{"formula": "C4Cl3CoO4Si", "sg": "R3, No. 146", "case": "at 3 GPa", "xc": "rVV10", "remark": "doubtful", "hole effective mass mh* harmonically averaged over directions [m0]": 6.689}
{"formula": "Ti4GaC2O", "sg": "P-6m2, No. 187", "xc": "MACE-MPA-0 (machine-learned potential)", "Hill-averaged shear modulus GH [GPa]": 87.33, "Young's modulus (Voigt–Reuss–Hill average) [GPa]": 219.8, "elastic modulus C11 [GPa]": 293.0, "elastic modulus C12 [GPa]": 85.69, "elastic modulus C13 [GPa]": 80.82, "elastic modulus C33 [GPa]": 286.2}
{"formula": "NbIr2Al5", "sg": "I4/mmm, No. 139", "case": "in the NbNi2Al5 lattice", "xc": "revTPSS", "electronic DOS in a window of about ±0.2 eV centered on the Fermi energy [states/eV per atom]": 0.111}
{"formula": "CrBr2", "sg": "Cmc21, No. 36", "lab value": "CrBr2 (monoclinic, C2/m): density = 4.36 g/cm³", "xc": "HSE06+D3", "remark": "not the ground state", "density ρ [g/cm^3]": 4.191, "average distance from each atom to its closest neighbor [Å]": 2.538, "a-axis lattice constant [Å]": 3.649, "b-axis length [Å]": 7.297, "unit-cell parameter c [Å]": 12.61, "Br-site bond length averaged over the 2 nearest neighbours [Å]": 2.538}
{"formula": "Ba2NiAl", "sg": "R3m, No. 160", "xc": "HSE06", "electronic DOS in a window of about ±0.2 eV centered on the Fermi energy [states/eV per atom]": 0.941, "average band velocity magnitude at EF [10⁵ m/s]": 3.202}
{"formula": "Sr2PtCoSi2", "sg": "P-4m2", "xc": "MS-PBEl", "electronic DOS in a window of about ±0.2 eV centered on the Fermi energy [states/eV per atom]": 0.378}
{"formula": "alpha-B", "sg": "R-3m", "case": "+0.8% biaxial strain in the (11-20) plane", "lab value": "unstrained B (phase not stated): band gap = 1.55 eV (298 K)", "xc": "GLLB-SC", "calculated energy band gap [eV]": 1.85}
{"formula": "Co2NiAl3", "sg": "P4/mmm, No. 123", "xc": "RPA@PBEsol", "remark": "doubtful: it includes the strain energy of another functional's geometry", "formation enthalpy [eV per atom]": -0.51}